Computed values

Zr on Ge's site in α-GeSe in Pnma was studied in hybrid DFT (HSE06) (remark: a less sure level; less sure for a partly filled d or f shell), where its transition level above valence band (+2/+1) equals 0.58 eV, its transition level below conduction band (+2/+1) equals 0.78 eV, its transition level above valence band (+1/0) equals 1.25 eV and its transition level below conduction band (+1/0) equals 0.12 eV.

Within r2SCAN+rVV10, hydroxylated monoclinic ZrO₂(1̄11) (4.5 bridging OH per nm²) with adsorbed SiCl₂ (non-dissociative adsorption, θ = 0.75 nm⁻²) (remark: a bond of the surface opens) is found to have a deformation energy of the surface of 1.53 eV, a deformation energy of the adsorbate of 0.27 eV, an interaction energy of the deformed adsorbate and surface of -4.38 eV, a nonlocal dispersion term of the adsorption energy of -0.32 eV, a zero-point energy change on adsorption of 0.06 eV and a highest harmonic wavenumber of the adsorbate of 663 cm-1.

Within DFT (r2SCAN), H_i in a-In-Ga-Zn-O (In:Ga:Zn = 1:4:1) (total charge +1, hydroxyl O with neighbours Zn (2.01 Å) and Ga (2.01 Å), 2.23 Å between H and the next O) (remark: a learned potential made the glass; this method's wavenumbers just missed their lab check) is found to have a harmonic O-H stretch wavenumber of 3740 cm-1, a O-H bond length of 0.966 Å and a Bader charge of H of 0.56 e.

The reaction Hf-O + HF → Hf-F + H-O of one molecule with one Hf-O bond in vitreous Hf₂Si₂O₅N₂ (at one 1.89 Å bond picked as typical, with the attacked Hf bonded to 3 O and 2 N, and the leaving O to 1 Si and 1 Hf at an angle of 157° to the bond, in the product) was studied in r2SCAN+rVV10 (remark: a learned potential made the glass; the attacked bond doesn't fully break), where its distance from the attacked Hf to the leaving O equals 2.08 Å, its distance from the attacked Hf to the molecule's F equals 1.97 Å, its distance from the molecule's F to the transferred H equals 3.36 Å and its distance from the leaving O to the transferred H equals 0.99 Å.

Bis(ethylcyclopentadienyl)ruthenium adsorbed on a full inhibitor layer of hexafluoroacetylacetone (enol) (bound by Hhfac + NH2* → C5HO2F6* + NH3; 1.7 per nm²) on amorphous Si₃N₄ surface with 4.3 NH₂ nm⁻² and 4.3 NH nm⁻² (1.16 nm² supercell, gas pressure 10 Pa) was studied in transition-state theory on r2SCAN+rVV10 (remark: not checked against measurements; one patch of a glass that a learned potential made; the slab has a lower form; with estimated vibrations), where its log10 of the equilibrium fractional coverage by the intact molecule, ignoring reactions (250 °C) equals -8.3.

Within r2SCAN+rVV10 on rev-vdW-DF2 geometries, an ordered monolayer of the phosphonic acid C8H19O3P (R-PO(OH)2 → RPO3H* + H*, R = octyl, H* on a surface anion) on clean TiO₂ anatase (101) (grafting density 5.17 molecules/nm², 2 per simulation cell) (remark: not checked against measurements; protons moved, so the layer isn't quite the equation's product) is found to have a reaction energy per molecule (from the uncoated surface and the gas, negative if favourable) of -2.68 eV.

The reaction O-Ta(NMe2)4* + H → O-Ta(NMe2)3* + HNMe2 (ligand's removal by a hydrogen atom; following O-H* + Ta(NMe2)5 → O-Ta(NMe2)4* + HNMe2; the grafted Ta is bonded to one O of the surface) on silanol-terminated SiO₂(101) in the α-cristobalite structure, αOH = 4.9 OH/nm² (single silanols only) (periodic surface cell, 1.63 nm²) was studied in HSE06-D3(BJ)//r2SCAN+rVV10 with a ωB97M-V cluster correction (remark: not checked against measurements; other bonds change too), where its reaction energy (from the separated reactants to the separated products) equals -1.05 eV, its reaction energy (from the separated reactants to the adsorbed products, before desorption) equals -2.08 eV and its desorption energy of the gaseous product equals 1.03 eV.

MoO(C₆H₆)* → MoO* + C₆H₆* on Mo(321) was studied in RPBE//rev-vdW-DF2 (remark: this method puts whole depositions too far uphill), where its reaction energy (each species adsorbed separately) equals 0.07 eV.